DFT results

crystal  symmetry  system  theory  remark  result
InGa4AlN6  P3m1  -  GFN1-xTB (tight binding)  -  lowest optical phonon at the zone centre (negative if imaginary) 45.06 cm⁻¹
Pb3HfZrTiO9  P3m1  +1% biaxial strain in the (0001) plane  revPBE  -  calculated smallest direct gap 2.785 eV
TaVN2  P-6  at 3 GPa  PET-OMAD-S (machine-learned potential)  -  volume 10.1 Å³/atom
KBaTiNbO6  F-43m  -  DFT (r2SCAN)  -  volume 12.8 Å³/atom
TaMoN2  C2/m  -2.4% uniaxial strain along [010], other dimensions held  PET-MAD-S 1.6 (machine-learned potential)  -  energy relative to the unstrained cell 8.991 meV/atom; uniaxial stress, positive in tension -11.76 GPa
Ti3Ta2Pt4Cu  P4mm  -  MACE-MPA-0 (machine-learned potential)  -  energy of formation -0.63 eV/atom
Ga8Te3Se3S2  P3m1  -  PBE+D3(BJ)  doubtful: the gap is so narrow that the bands may be inverted  mean electron mass 0.11 m_e
TaNb3V2C6  C2/m  -0.8% uniaxial strain along [010]  DFT-PBEsol  -  volume 10.3 Å³/atom